Computed values

Within r2SCAN meta-GGA, the (100) surface of monoclinic WMo₅ (C2/m) (11.5 Å thin film) is found to have an average nearest-neighbour interatomic distance of 2.620 Å, a film thickness t from the outermost nuclear positions of 9.985 Å and a min. internuclear distance of 2.514 Å.
The (010) surface of Ta2NbCN2 (Amm2) (4.6 Å film) was studied in r2SCAN meta-GGA, where its average nearest-neighbour interatomic distance equals 2.001 Å, its film thickness t from the outermost nuclear positions equals 3.729 Å and its min. internuclear distance equals 1.955 Å.
Within GGA-PBEsol, the (100) surface of epsilon-Au₃In (7.1 Å thin film) is found to have an average nearest-neighbour interatomic distance of 2.905 Å, a film thickness t from the outermost nuclear positions of 5.048 Å and a min. internuclear distance of 2.871 Å.
The (110) surface of ZnTe (8.7 Å thin film) was studied in GGA-PBE, where its average nearest-neighbour interatomic distance equals 2.627 Å, its film thickness t from the outermost nuclear positions equals 6.981 Å and its min. internuclear distance equals 2.619 Å.
The (001) surface of Ru2GaBi (P21) (15.2 Å film) was studied in GGA-PBEsol, where its average nearest-neighbour interatomic distance equals 2.571 Å, its film thickness t from the outermost nuclear positions equals 14.20 Å and its min. internuclear distance equals 2.479 Å.
The (112̄0) surface of rhombohedral PdGa₂Al₂Ge (R3m) (8.6 Å thin film) was studied in GGA-PBEsol, where its average nearest-neighbour interatomic distance equals 2.528 Å, its film thickness t from the outermost nuclear positions equals 7.133 Å and its min. internuclear distance equals 2.484 Å.
Within GGA-PBE, the (110) surface of zincblende BP (9.6 Å thin film) is found to have an average nearest-neighbour interatomic distance of 1.933 Å, a film thickness t from the outermost nuclear positions of 8.304 Å and a min. internuclear distance of 1.894 Å.
Within GGA-PBE, the (112̄0) surface of rhombohedral Mg₂HgZn₂Te₅ (R3m) (6.8 Å thin film) is found to have an average nearest-neighbour interatomic distance of 2.710 Å, a film thickness t from the outermost nuclear positions of 5.205 Å and a min. internuclear distance of 2.614 Å.
The (10-10) surface of TiMoN2 (P-3m1) (7.4 Å film) was studied in GGA-PBE, where its average nearest-neighbour interatomic distance equals 2.082 Å, its film thickness t from the outermost nuclear positions equals 6.188 Å and its min. internuclear distance equals 1.989 Å.
A freestanding sheet of monoclinic TiSnSe₄ (C2/m) (2L) was studied in PBE+D3(BJ), where its average nearest-neighbour interatomic distance equals 2.590 Å, its thickness between the outermost atoms equals 9.196 Å and its mean interlayer spacing ⟨d⟩ equals 5.992 Å.
Within GGA-PBEsol, the (112̄0) surface of trigonal Zn₂SSe (P3m1) (5.8 Å thin film) is found to have an average nearest-neighbour interatomic distance of 2.299 Å, a film thickness t from the outermost nuclear positions of 4.296 Å and a min. internuclear distance of 2.239 Å.
Within GGA-PBEsol, the (100) surface of LuOs2Si2 (I4/mmm) (6.2 Å film) is found to have an average nearest-neighbour interatomic distance of 2.495 Å, a film thickness t from the outermost nuclear positions of 4.275 Å and a min. internuclear distance of 2.318 Å.
A (11-20) film of CaAl2Si2 (about 8 Å thick, with Sr for the outermost Ca) was studied in GGA-PBE, where its average nearest-neighbour interatomic distance equals 2.588 Å, its thickness between the outermost atoms equals 6.576 Å and its substituent–host NN distance in the slab equals 3.075 Å.
Within GGA-PBEsol, the (101̄0) surface of rhombohedral NiFe (R3̄m) (3.6 Å thin film) is found to have an average nearest-neighbour interatomic distance of 2.381 Å, a film thickness t from the outermost nuclear positions of 2.681 Å and a min. internuclear distance of 2.371 Å.
Within GGA-PBEsol, the (010) surface of scotlandite (PbSO₃) (10.6 Å thin film) is found to have an average nearest-neighbour interatomic distance of 1.725 Å, a film thickness t from the outermost nuclear positions of 10.30 Å and a min. internuclear distance of 1.498 Å.
Within r2SCAN meta-GGA, the (100) surface of tetragonal Ag₂NiSn (P4/nmm) (6.3 Å thin film) is found to have an average nearest-neighbour interatomic distance of 2.651 Å, a film thickness t from the outermost nuclear positions of 4.513 Å and a min. internuclear distance of 2.518 Å.